{"formula": "Y3NbO", "sg": "Pm-3m", "case": "(100) surface", "xc": "r2SCAN+rVV10", "γ_surf [J/m^2]": 1.25}
{"formula": "ZrB", "sg": "R-3m", "xc": "r2SCAN+D4", "net magnetic moment μ [μ_B/atom]": 0.00}
{"formula": "NiLi₂F₄", "sg": "No. 74", "xc": "r2SCAN+U", "V/N [Å3/atom]": 10.1}
{"formula": "Cd₃Se₂S", "sg": "No. 9", "xc": "HSE06", "calculated bandgap energy [eV]": 1.64}